With EAM (force field), we obtain for Fe1 Ni1 Zr4 [I422] (remark: doubtful: it relaxed to a cell whose proportions differ from the given one's by over 8%) a highest Gamma-point phonon wavenumber of the calculated cell of 264.6 cm⁻¹.
Calculations on LuZnAsO [P4/nmm] with DFT-LDA yield a calculated Eg^dir of 0.987 eV.
With HSEsol+SOC, we obtain for In2 La3 [Immm] a volume of 31.0 Å3/atom.
Calculations on ordered In1.5Ga1.5N2As [P3m1] with PET-MAD-S 1.6+D3(BJ) (machine-learned potential) yield a volume of 16.6 Å3/atom.
With AM05, we obtain for ordered Cd0.75Zn0.25S [P-43m] (P = 6 GPa) a volume of 21.5 Å3/atom.
Calculations on Cd4MgSe5 [I-4m2] with r2SCAN meta-GGA yield a harmonic average of the effective mass of holes over crystal directions of 0.328 m_0.
Calculations on Ga2 In1 P3 [I-4m2] (+2.4% equibiaxial strain in (001)) with r2SCAN meta-GGA yield a unit-cell edge length a of 4.044 Å, a c-axis length of 16.52 Å, a D_calc of 4.268 g/cm³, a ⟨dNN⟩ of 2.424 Å, a minimum first-shell coordination distance d_min of In of 2.537 Å and a distance from indium to the furthest atom in its first coordination sphere of 2.537 Å.
With HSE06 hybrid DFT, we obtain for SnSi3O8 [C2/m] a calculated Eg^dir of 5.511 eV.
With r2SCAN-L, we obtain for Al6 Co1 La1 [P4/mmm] an electronic DOS in a window of about ±0.2 eV centered on the Fermi energy of 0.413 states/eV per atom.
Calculations on C [Fd-3m] (+1.12% shear strain between [001] and [110]) with HSE06 hybrid DFT yield a wavenumber of the lowest-lying optical phonon at the Brillouin zone centre (negative if imaginary) of 1358 cm⁻¹.
With r2SCAN meta-GGA, we obtain for Sn7Si9 [R3m] an electronic DOS in a window of about ±0.4 eV centered on the Fermi energy of 0.138 states/eV per atom.
Calculations on Ge1 In2 Te4 [C2/m] with MACE-MPA-0 (machine-learned potential) (remark: without LO-TO splitting) yield a highest-frequency Γ mode without LO–TO splitting of 137 cm⁻¹.
With HSE12, we obtain for Bi3SbIn4O12 [Pm] a volume of 13.5 Å3/atom.
With PET-OMat-S (machine-learned potential), we obtain for Au2 Cd2 La1 [I4/mmm] a c11 of 70.21 GPa, a c12 of 75.90 GPa, a c13 of 63.99 GPa, a c33 of 102.4 GPa and a c44 of 21.79 GPa.
Calculations on sodium diselenide [P-1] with DFT (PBEsol) yield a calculated Eg^dir of 0.958 eV.
With r2SCAN meta-GGA, we obtain for ordered Si0.5Sn0.5O2 [P21/c] a D_calc of 5.960 g/cm³, a ⟨dNN⟩ of 1.818 Å, a unit-cell edge length a of 5.269 Å, a lattice parameter b of 4.537 Å, a c-axis length of 5.284 Å and a ∠(a, c) of the conventional cell of 111.6 °.
Calculations on ordered In0.5Al0.5S [C2/c] with HSE06 hybrid DFT yield a calculated band gap of 1.43 eV.
Calculations on Ba1 Sc2 Te4 [Cccm] with r2SCAN+SOC (remark: doubtful: it includes the strain energy of another functional's geometry) yield a ΔHf of -1.49 eV per atom.
With rev-vdW-DF2, we obtain for HgGaCl [P3m1] a volume of 28.3 Å3/atom.
With HSE06 hybrid DFT, we obtain for Cu2 O2 Sc1 Se2 Y1 [P4mm] a calculated Eg^dir of 2.318 eV.
Calculations on Ag1 Ba1 Na1 Se4 V1 [I-4] with DFT (PBEsol) yield a ΔHf of -0.92 eV per atom.
Calculations on ordered K0.6Li0.4I [Imm2] with DFT (PBEsol) yield an εs of 5.7.
With mBEEF, we obtain for Os1 Ru3 Se8 [R-3] a harmonic average of the effective mass of holes over crystal directions of 1.431 m_0.
With MS-B86bl, we obtain for Ag4 Ca1 P2 [Cmmm] (+0.8% equibiaxial strain in (001)) an electronic DOS in a window of about ±0.2 eV centered on the Fermi energy of 0.255 states/eV per atom.
With DFT (PBEsol), we obtain for W2AuPd3 [Pmm2] (+0.8% uniaxial strain along [001]) a wavenumber of the lowest-lying optical phonon at the Brillouin zone centre (negative if imaginary) of 72.57 cm⁻¹.
Calculations on BaMg2AgSi [I4mm] with SOGGA yield a volume of 24.2 Å3/atom.
Calculations on full-Heusler MnPd2Sn with DFT (PBEsol) yield a calculated band gap of 0.00 eV.
With MACE-MPA-0 (machine-learned potential), we obtain for strontium orthoplumbate [P21/m] a wavenumber of the lowest-lying optical phonon at the Brillouin zone centre (negative if imaginary) of -78.61 cm⁻¹.
With mBEEF, we obtain for Al4 As1 N2 Sb1 [Pmm2] an electronic DOS in a window of about ±0.4 eV centered on the Fermi energy of 0.153 states/eV per atom.
Calculations on Ta2Nb4Mo3W3 [I4/mmm] with HSE06 hybrid DFT yield a volume of 16.6 Å3/atom.
Calculations on Br1 Cl5 Mn1 Rb2 [I4mm] with DFT (PBEsol) yield a bulk elastic modulus of 13 GPa.
With r2SCAN meta-GGA, we obtain for Be1 Cd1 Hg3 S5 [R3m] a volume of 23.5 Å3/atom.